SrCo2As2 (I4/mmm) by r²SCAN => energy of formation -0.61 eV/atom
AgSbBr4 (C2/c) by r²SCAN+rVV10 => energy of formation -0.57 eV/atom
Ba5Ta2O9(O2) (C2/c, no. 15) by r²SCAN => energy of formation -3.05 eV/atom
orthorhombic BaNb2O6 (C2221, no. 20) by r²SCAN => energy of formation -3.11 eV/atom
PbZrO3 (Pnma, no. 62) by r²SCAN => energy of formation -2.70 eV/atom
Cs4CeO4 (C2/m) by r²SCAN+rVV10 => energy of formation -2.14 eV/atom
PdS2O7 (P21/c, no. 14) by r²SCAN => energy of formation -1.10 eV/atom
Nd2Te5 (Cmcm, no. 63) by r²SCAN+rVV10 => energy of formation -1.31 eV/atom
HfS2Cl2 (C2/m, no. 12) by r²SCAN+rVV10 => energy of formation -1.63 eV/atom
Ta0.733V0.267Ru (P4/mmm), random alloy by r²SCAN => energy of formation -0.38 eV/atom
Rh0.75Ir0.25Si (Pnma, no. 62), random substitutional alloy by r²SCAN => energy of formation -0.82 eV/atom
ZrNb2C2 (Immm) by r²SCAN => energy of formation -0.74 eV/atom
rock-salt YSe (Fm-3m) by r²SCAN => energy of formation -2.01 eV/atom
Sb0.2Bi1.8Te3 (R-3m, no. 166), random substitutional alloy by r²SCAN+rVV10 => energy of formation -0.26 eV/atom
CmHCl2 (R3m) by r²SCAN+rVV10 => energy of formation -2.00 eV/atom
AgCuIn2S4 (I-4, no. 82) by r²SCAN => energy of formation -0.60 eV/atom
sillenite-type Bi12SiO20 by r²SCAN => energy of formation -1.47 eV/atom
Sc0.1Y0.9VO4 (I41/a, no. 88), random substitutional alloy by r²SCAN => energy of formation -3.25 eV/atom
Pt0.25Ge0.75O2 (P42/mnm, no. 136), random substitutional alloy by r²SCAN => energy of formation -1.51 eV/atom
ordered PbZr0.5Ti0.5O3 (I4mm, no. 107) by r²SCAN => energy of formation -2.61 eV/atom
GaV2O5 (P-1, no. 2) by r²SCAN => energy of formation -2.48 eV/atom
ordered In0.5Al0.5P (I-42d, no. 122) by r²SCAN => energy of formation -0.56 eV/atom
Ca0.743Ba0.257F2 (Fm-3m, no. 225), random substitutional alloy by r²SCAN => energy of formation -4.18 eV/atom
MnCoAs (Pnma, no. 62) by r²SCAN => energy of formation -0.29 eV/atom